orthorhombic TaIrSi in #62, r2SCAN-relaxed structure, b < a < c | PBEsol + Boltzmann transport with a constant relaxation time (remark: the same calculation in r2SCAN missed its lab check on Hall coefficients for a constant mean free path; a component's sign depends on the scattering that is assumed) | ordinary low-field Hall coefficient RH for B ∥ a at 295 K (negative for electrons): -4.55 ×10⁻¹⁰ m³/C | ordinary RH (B ∥ b, B → 0, 295 K): 0.759 ×10⁻¹⁰ m³/C | ordinary Hall resistivity per unit field ρH/B at 295 K for weak B along c (negative for electron-like conduction): -19.1 ×10⁻¹⁰ m³/C | orientationally averaged weak-field ordinary Hall coefficient at 295 K: -7.63 ×10⁻¹⁰ m³/C
hexagonal SrRh₆As₄ in #187, at the r2SCAN equilibrium geometry | r2SCAN with spin–orbit coupling + Boltzmann transport with a constant relaxation time (remark: the same calculation in r2SCAN missed its lab check on Hall coefficients for a constant mean free path; a component's sign depends on the scattering that is assumed) | ordinary low-field Hall coefficient RH for B ∥ a at 295 K (negative for electrons): -1.85 ×10⁻¹⁰ m³/C | ordinary Hall resistivity per unit field ρH/B at 295 K for weak B along c (negative for electron-like conduction): 1.00 ×10⁻¹⁰ m³/C | orientationally averaged weak-field ordinary Hall coefficient at 295 K: -0.901 ×10⁻¹⁰ m³/C